With r2SCAN, we obtain for tin on the silicon site in Y2Fe2CSi2 (space group C2/m, #12) (1 in 8) a lattice constant a of 10.61 Å, a lattice constant b of 3.945 Å, a lattice constant c of 6.789 Å, a mean distance from the doped site to its 3 nearest neighbours of 2.481 Å and a change in volume per atom of 2.622 %.
Calculations on a (101)-oriented surface of ThCr2Si2-type BaRu2As2 (11.8 Å film) with PBEsol yield a surface energy of 1.42 J/m2.
With PET-OMat-S (machine-learned potential), we obtain for MnAu6Ag2 (space group C2/m, #12) a bulk modulus of 118 GPa.
With HISS, we obtain for tantalum on the titanium site (site 2 of 3) in MgTi5Ni6 (space group C2/m, #12) (1 in 10) a density of states within about 0.4 eV of the Fermi level of 0.514 states/eV per atom.
With SevenNet-l3i5 (machine-learned potential), we obtain for ScTi3Co2Ni6 (space group Cm, #8) a volume of 12.6 Å³/atom.
With r2SCAN+rVV10, we obtain for a neutral gallium vacancy defect (site 2 of 2) in CrGa2AlO6 (space group R3, #146) (40-atom cell) a net spin moment of the cell of 9 μB and a largest spin moment on one atom of 2.168 μB.
Calculations on Rh4NiZn (space group C2/m) with PBEsol yield a formation energy of -0.06 eV/atom.
Calculations on Mn2Fe2Pd3 (space group Imm2, #44) with PBEsol (remark: doubtful) yield a lattice constant a of 2.640 Å, a lattice constant b of 3.549 Å, a lattice constant c of 18.94 Å, a density of 10.12 g/cm³, a mean distance to the nearest neighbour of 2.493 Å and a mean distance from Pd to its 11 nearest neighbours of 2.665 Å.
With HSE06, we obtain for BaHfAs2 (space group P63/mmc, #194) a theoretical band gap of 0.00 eV.
With PBEsol, we obtain for a (110)-oriented surface of rock salt NpTe (10.8 Å film) a mean distance to the nearest neighbour of 3.016 Å, a distance between the film's outermost nuclei of 9.004 Å and a shortest distance between two atoms of 2.960 Å.
With r2SCAN+rVV10, we obtain for Ta2MoN3 (space group P-6m2, #187) (remark: doubtful: it includes the strain energy of another functional's geometry) a formation energy of -1.06 eV/atom.
With PBEsol, we obtain for Li4MgCdCo2N4 (space group Pm, #6) (remark: not the ground state; doubtful: it relaxed to a cell whose proportions differ from the given one's by over 8%) a formation energy of -0.11 eV/atom.